DFT results

Q: What does PW91 give for Sc substituting for Ca in CaMg2 (space group P63/mmc) (1 in 12)?
A: The DOS near EF (about ±0.4 eV) is 0.699 states/eV per atom.

Task: estimate the r2SCAN+rVV10 result for cadmium replacing rhenium in Ru3Re (space group P63/mmc) (substitution level 1/6) (remark: doubtful: it includes the strain energy of another functional's geometry).
Answer: ΔE_sub 2.36 eV

Task: estimate the LDA result for the ordered Hf0.5Zr0.5N(101) surface (space group I41/amd) (film thickness 8.1 Å) (remark: doubtful: it includes the strain energy of another functional's geometry).
Answer: surface formation energy 2.60 J/m2

Q: What does MACE-MPA-0 (machine-learned potential) give for ordered HgS0.5Se0.25Te0.25 (space group Cm)?
A: The B0 is 40 GPa.

Q: What does PET-OMat-S (machine-learned potential) give for a neutral tin vacancy (4-fold site) in Sn2Si4C3Ge3 (space group P3m1) (36-atom supercell, referenced to the pure elements)?
A: The formation energy E_f is 4.22 eV.

Q: What does GGA-PBEsol give for As substituting for Te in CsAuTe (space group Pmma) (under -2.4% of biaxial strain in the (001) plane, 1 in 8)?
A: The ΔE_sub is 1.37 eV.

Task: estimate the r2SCAN+rVV10 result for the CsCl-type FeTi(110) surface (film thickness 8.2 Å) (remark: doubtful: it includes the strain energy of another functional's geometry).
Answer: surface formation energy 3.22 J/m2

Q: What does r2SCAN+SOC give for a film with its surfaces parallel to the (110) planes of In2CuAu3 (approximately 8 Å thick)?
A: The DOS near EF (about ±0.2 eV) is 0.383 states/eV per atom.

Q: What does PET-OMat-S (machine-learned potential) give for hafnium replacing titanium (next to 4 Mo and 6 Si) in Ti2MoNbSi4 (space group Pmm2) (substitution level 1/8)?
A: The ΔE_sub is 0.35 eV.

Q: What does MACE-MPA-0 (machine-learned potential) give for a neutral H interstitial in calcite-type InBO3 (space group R-3c) (40-atom cell, from the pure elements)?
A: The formation energy E_f is 0.31 eV.

Q: What does r²SCAN give for a (100) film of PaSb2 (about 9 Å thick, with P for the outermost Sb)?
A: The theoretical electronic band gap is 0.20 eV.

Task: estimate the rev-vdW-DF2 result for antimony replacing tungsten in ordered W0.5Mo0.5Te2 (space group P-6m2) (substitution level 1/4).
Answer: cell length a 3.532 Å, lattice constant c 14.55 Å, mean dopant-site bond length (CN = 6) 2.993 Å and change in average atomic volume 5.073 %